Computed values

According to PBE0-D3(BJ)//ωB97X-D3(BJ), the gas-phase dissociative electron attachment e⁻ + InMe2(OPh) → InMe2⁻ + OPh (remark: not checked against measurements) has a thermochemical threshold energy at 0 K of 1.59 eV.